Crystal & Symmetry & System & Method & Result & experiment \\
\hline
Fe₂Co₅ & C2/m & (100) face, 11.8 Å film & PBE & average nearest-neighbor distance 2.435 Å; extent of the slab's atomic coordinates along the surface normal 10.87 Å; shortest interatomic contact 2.365 Å & - \\
NbW₂ & Fmmm & (010) face, 9.1 Å film & PBE & surface energy γ 2.92 J/m2 & - \\
In₃Ga₂Te₃Se₂ & C2/m & - & PBE & volume 27.2 A^3/atom & - \\
BP & P6₃/mmc & - & rev-vdW-DF2 & enthalpy of formation -0.02 eV per atom & BP (cubic, F-43m): formation enthalpy = -29 kcal/mol, or -0.629 eV/atom (295 K, from violet phosphorus) \\